Q: What does LAK on r²SCAN geometries give for an O vacancy (charge +1; the missing O was bonded to 1 In, 2 Ga and 1 Zn; nearest metals Ga at 1.8 Å, Ga at 2.3 Å, In at 2.3 Å, Zn at 2.8 Å and Ga at 3.4 Å) in amorphous In-Ga-Zn-O (In:Ga:Zn = 2:3:1) (remark: not checked against measurements; a learned potential made the glass; this form is never the stable one in HSE06)?
A: The standard deviation of the complete electron paramagnetic resonance line shape from hyperfine coupling to indium, gallium and hydrogen nuclei is 88.8 mT, the standard deviation σ of the entire In, Ga and H hyperfine pattern in ESR after removing the nucleus with the largest contribution is 60.1 mT and the participation ratio (PR) of the spin density as a fraction of a roughly 170-atom cell is 0.043.

Task: estimate the PBEsol on rescaled r²SCAN geometries result for a free-standing [001] NW (diameter 1.72 nm) of CuAl<sub>2</sub> (space group I4/mcm) (78 atoms per unit cell, composition Al<sub>52</sub>Cu<sub>26</sub>, T = 300 K, transport along the wire axis) (remark: not checked against measurements; the k-mesh may miscount a channel).
Answer: conductance in the ballistic limit 13.9 G₀, ballistic conductance per unit area 0.460 ×10¹⁵ S/m², bulk-normalized ballistic conductance per area 0.402 and conductivity normalised by its bulk value at the same constant τ 0.181

Task: estimate the r²SCAN+rVV10 result for an N atom (in C2H6N; bonded to 2 C, and to 2 Ru of the surface) of the adsorbed product of the step SiMe3(NMe2) → SiMe3* + NMe2* on adsorbate-free Ru (0001) facet (coverage = 0.99/nm2) (remark: the product may have lower forms).
Answer: interatomic distance between bonded N and C atoms 1.46 Å, d(N–Ru_surf) 2.13 Å and height h above the top non-H atom of the adsorbate-free slab 1.8 Å

Q: What does r²SCAN with half a core hole give for an O atom (neighbours Ga at 1.92 Å (which has 4 O), Zn at 2.03 Å (4 O), Zn at 2.07 Å (3 O), In at 2.12 Å (5 O); 2.48 Å from the defect) at an O vacancy (charge 0; the missing O was bonded to 2 In and 1 Zn; nearest metals Zn at 1.7 Å, In at 1.9 Å, In at 2.4 Å, Zn at 2.9 Å and Zn at 3.1 Å) in a-InGaZnO<sub>4</sub> (cooling rate 270 K/ps) (remark: such values missed their lab check; a learned potential made the glass)?
A: The ΔE<sub>onset</sub> (O K-edge XAS, relative to the same atom without the defect) is -0.60 eV and the O K-edge absorption centroid shift relative to the same atom without the defect is -0.35 eV.

Task: estimate the PBE0-D3(BJ)//ωB97X-D3(BJ) result for gaseous SiMe3(OCH2CF3) (name: trimethyl(2,2,2-trifluoroethoxy)silane) (remark: not checked against measurements).
Answer: IP_vert 9.82 eV and AIE 9.25 eV

Task: estimate the HSE06-D3(BJ)//r²SCAN+rVV10 result for tricarbonyl(trimethylenemethane)ruthenium adsorbed on a full inhibitor layer of benzotriazole (bound by benzotriazole + OH* → C6H4N3* + H2O; 2.1 per nm²), less one molecule per cell, on amorphous SiO<sub>2</sub> surface with an OH density of 4.1 nm⁻² (in-plane cell area 1.45 nm²) (remark: not checked against measurements; one patch of a glass that a learned potential made; the reference layer relaxed to a lower form; the slab has a lower form).
Answer: non-dissociative adsorption energy (negative if bound) -0.78 eV

Q: What does TASK on r²SCAN+rVV10 geometries give for a metal-ferroelectric-metal stack of (001)-oriented P4mm BaTiO<sub>3</sub> and Pt(001) electrodes at zero bias (17 cation planes thick, ending in BaO, at -3% biaxial strain, fcc Pt strained to fit the film, single domain) (remark: the same calculation in r2SCAN+rVV10 missed its lab check; an interface reacted; includes any change in the interface's bonding)?
A: The n-type Schottky barrier for P away from the electrode relative to P toward it is -0.29 eV.

Q: What does r²SCAN+rVV10 with PBEsol's Born charges and ε∞ give for SrTiO<sub>3</sub> perovskite ((001) film clamped to the lattice of SrIrO3, space group Ima2, pseudocubic axes a ≤ b, single domain at 0 K and fixed strain) (remark: this method missed its lab check; the cell is polar, so this may be a frozen ferroelectric's response; omits the quantum motion that keeps real SrTiO3 non-polar)?
A: The out-of-plane dielectric constant between fields of ±1 MV/cm is 155, the induced out-of-plane polarisation at a field of 1 MV/cm is 13.67 μC cm⁻² and the energy density ∫E dP on charging to 1 MV/cm along the surface normal is 5.90 J/cm³.

Task: estimate the PBE0-D3(BJ)//ωB97X-D3(BJ) result for LaO(OH) → La(OH) + O (gas phase) (remark: not checked against measurements).
Answer: bond dissociation energy at 0 K 7.07 eV

Task: estimate the rev-vdW-DF2 result for the elementary step CHC(C)O* + O* → CC(C)O* + OH* on Mo(321).
Answer: C-H separation at the saddle point for the dissociating bond 1.48 Å, r(H···O) of the newly forming bond in the transition structure 1.22 Å, magnitude of the imaginary frequency at the transition state in the rigid-slab approximation 1462 1/cm, transition-state net Bader charge of the adsorbate -3.09 e and ZPE difference between transition state and initial state -0.16 eV

Task: estimate the r2SCAN result for interstitial titanium (Ti<sub>i</sub>) in monoclinic HfO<sub>2</sub> (space group P2<sub>1</sub>/c) (total magnetic moment 0 μB for q = 0 and 1 μB for q = -1) (remark: the spin is unsure; a lower electronic state was found; from an extrapolated curve; such barriers missed their lab check, and real ones can be far lower).
Answer: electron capture barrier from Marcus theory (initial charge state 0) 0.10 eV

Q: What does r²SCAN+rVV10 give for the reaction Si2H6(g) → SiH3* + SiH3* (dissociative adsorption; the two halves go to the two atoms of one dimer) at whichever two nearby dimer atoms give the lowest path (bare Si and bare Si) on biaxially strained (+1.5%) clean Si(001)-(2×1) (in-plane supercell area 2.44 nm²) (remark: not checked against measurements)?
A: The reactant adsorption energy (negative if bound) is -0.57 eV and the reaction energy relative to the separated reactants is -2.61 eV.

Q: What does HSE06 give for a gallium vacancy defect next to a nitrogen dopant on an oxygen site (VGa–NO) in β-Ga<sub>2</sub>O<sub>3</sub> (charge -1, spin 1/2, on the Ga site with 4 O at a mean 1.84 Å and the O site with 3 Ga at a mean 1.87 Å, about C1 symmetry, nucleus: O with 1 N at 1.34 Å and 1 Ga at 2.05 Å, 1.34 Å from the atom with the most spin) (remark: this charge is never the stable one)?
A: The Fermi contact hyperfine coupling a<sub>iso</sub> of ¹⁷O is -27.2 MHz, the ¹⁷O dipolar hyperfine coupling T (A∥ = a<sub>iso</sub> + 2T) is -44.2 MHz, the ¹⁷O NQCC is -12.0 MHz, the EFG asymmetry parameter η is 0.54, the Voronoi spin population of the atom is 0.249 electrons and the l = 0 projected spin population in the atom's PAW sphere is 0.005 electrons.

Q: What does PBEsol ΔSCF on r²SCAN+rVV10 geometries give for a C atom (bonded to 3 H and N) of intact adsorbed HNEtMe on OH-terminated amorphous Al<sub>2</sub>O<sub>3</sub> (7.2 OH nm⁻²) (coverage = 0.90/nm2) (remark: not checked against measurements; one small patch, and a learned potential made the glass; the surface is metastable, as it has a lower form)?
A: The core-level C 1s binding-energy shift (relative to C bonded to 3 H and N in gaseous HNEtMe) is -0.05 eV.

Q: What does ωB97M-V//ωB97X-D3(BJ) give for dissociative electron attachment to gas-phase SiFBrI<sub>2</sub> yielding SiBrI<sub>2</sub>⁻ + F (remark: not checked against measurements)?
A: The thermochemical onset at 0 K is 2.95 eV.

Task: estimate the RPBE on rescaled r²SCAN geometries result for a suspended (111)-oriented film, 0.67 nm in thickness, of Ir (space group Fm-3m) (slab of 3 atomic layers, ordered F adlayer (7.8 atoms/nm²) on the top surface, 300 K, transport along [10-1]) (remark: not checked against measurements).
Answer: ballistic Landauer conductance per width 13.3 G₀/nm, ballistic conductance per unit area 1.54 ×10¹⁵ S/m², bulk-normalized ballistic conductance per area 0.770, conductivity normalised by its bulk value at the same constant τ 0.568 and ballistic conductance relative to the clean film along the same crystal direction 0.740